DFT results

Formula; System; Functional; Work function φ [eV]
PdSc2Si2; slab cut parallel to the (100) plane, around 13 Å in thickness, indices relative to the ordered structure's axes; MS1; 3.60